formula	symmetry	functional	remark	avg. distance from Te to its 3 NNs [angstrom]
TlTeO3F	P21/m	DFT-r2SCAN	doubtful: two programs disagree under PBEsol	1.879